Simulation summary

* Ta3Cu2 (I4/mmm, #139), P = 4 GPa: optB88-vdW electronic density of states near the Fermi level (within about 0.2 eV) 0.577 states/eV per atom
* CoNi2Ga (P4/mmm, #123): r²SCAN+SOC electronic density of states near the Fermi level (within about 0.2 eV) 0.587 states/eV per atom, largest atomic spin magnetic moment 1.778 Bohr magnetons, magnitude of the largest atomic orbital magnetic moment 0.077 Bohr magnetons
* BaMgSi3 (I-4m2): HISS electronic density of states near the Fermi level (within about 0.2 eV) 0.254 states/eV per atom, G_VRH 12.82 GPa, Hill-averaged Young's modulus 35.58 GPa, elastic tensor component C11 70.19 GPa, elastic tensor component C12 39.79 GPa, elastic tensor component C13 49.79 GPa
* Ti2Ge (P-62m, #189): hybrid DFT (HSE06) electronic density of states near the Fermi level (within about 0.2 eV) 0.433 states/eV per atom
* Zr2Ag3 (P4/nmm, #129), (100) biaxial strain, ε = -2%: DFT-PBEsol electronic density of states near the Fermi level (within about 0.2 eV) 0.594 states/eV per atom, strain energy 3.568 meV per atom, direction-averaged in-plane stress σip (positive for tension) -1.588 GPa
* Ti2VMoN2 (Imm2, #44): r²SCAN+rVV10 electronic density of states near the Fermi level (within about 0.2 eV) 0.646 states/eV per atom
* ScMo2B6 (P6/mmm, #191): WC electronic density of states near the Fermi level (within about 0.2 eV) 0.442 states/eV per atom
* VZnAl2 (I-4m2, #119): LAK electronic density of states near the Fermi level (within about 0.2 eV) 0.494 states/eV per atom, ⟨vF⟩ 3.786 10⁵ m/s
* BaAu2Bi2 (P21/m, #11), lattice fixed to that of BaAu2Sb2: DFT-PBEsol electronic density of states near the Fermi level (within about 0.2 eV) 0.318 states/eV per atom
* NbZr2CN2 (Imm2, #44): hybrid DFT (HSE06) electronic density of states near the Fermi level (within about 0.2 eV) 0.261 states/eV per atom
* RuCo3 (R-3m, #166): HISS electronic density of states near the Fermi level (within about 0.2 eV) 0.396 states/eV per atom, near-EF spin polarization -41.16 %, largest atomic spin magnetic moment 2.082 Bohr magnetons
* SrIn4 (I4/mmm, #139), lattice fixed to that of KIn4: DFT-PBEsol electronic density of states near the Fermi level (within about 0.2 eV) 0.349 states/eV per atom, unscreened plasma energy averaged over polarisation directions 4.622 eV, intraband plasma frequency ωp (E ∥ ab) 5.156 eV, c-axis unscreened plasma energy 3.305 eV, ρ × λ (directional average) 20.71 10⁻¹⁶ Ω m², resistivity–mean free path product in the basal plane 17.41 10⁻¹⁶ Ω m²
* Zr6NiIn2 (P-62m, #189): DFT-PBEsol electronic density of states near the Fermi level (within about 0.2 eV) 1.277 states/eV per atom, G_VRH 45.08 GPa, Hill-averaged Young's modulus 118.9 GPa, elastic tensor component C11 174.2 GPa, elastic tensor component C12 79.51 GPa, elastic tensor component C13 79.20 GPa
* ZrGa2-type TiAl2, (100) biaxial strain, ε = -3%: MS-B86bl electronic density of states near the Fermi level (within about 0.2 eV) 0.440 states/eV per atom, strain energy 23.18 meV per atom, direction-averaged in-plane stress σip (positive for tension) -7.715 GPa
* CaSrGaSi (Amm2, #38): hybrid DFT (HSE06) electronic density of states near the Fermi level (within about 0.2 eV) 0.251 states/eV per atom
* Ru2CuAl3 (P4/mmm, #123): DFT-PBEsol electronic density of states near the Fermi level (within about 0.2 eV) 0.371 states/eV per atom, G_VRH 102.9 GPa, Hill-averaged Young's modulus 259.6 GPa, elastic tensor component C11 294.8 GPa, elastic tensor component C12 133.7 GPa, elastic tensor component C13 114.7 GPa
* Ti2MoS5Se (Cm, #8): HSE06+D3(BJ) electronic density of states near the Fermi level (within about 0.2 eV) 0.199 states/eV per atom
* InAlSi2 (P4/mmm, #123): DFT (r2SCAN) electronic density of states near the Fermi level (within about 0.2 eV) 0.426 states/eV per atom, ⟨vF⟩ 10.14 10⁵ m/s
* InSnBi (F-43m): DFT-PBEsol electronic density of states near the Fermi level (within about 0.2 eV) 0.380 states/eV per atom, ⟨vF⟩ 6.949 10⁵ m/s, elastic tensor component C11 45.05 GPa, elastic tensor component C12 37.65 GPa, elastic tensor component C44 -1.09 GPa
* YAu3B2 (P6/mmm, #191), lattice fixed to that of YIr3B2: r²SCAN+SOC electronic density of states near the Fermi level (within about 0.2 eV) 0.445 states/eV per atom
* ZrNiCuAl (P63mc, #186): rVV10 electronic density of states near the Fermi level (within about 0.2 eV) 0.648 states/eV per atom
* NbPd2 (I4/mmm, #139): SCAN electronic density of states near the Fermi level (within about 0.2 eV) 0.507 states/eV per atom, ⟨vF⟩ 4.246 10⁵ m/s
* SbP3 (R32), on the lattice of AsP3: DFT (r2SCAN) electronic density of states near the Fermi level (within about 0.2 eV) 0.383 states/eV per atom, ⟨vF⟩ 4.474 10⁵ m/s
* Ti2TaS5Se (P3m1, #156), P = 3 GPa: r²SCAN+rVV10 electronic density of states near the Fermi level (within about 0.2 eV) 0.304 states/eV per atom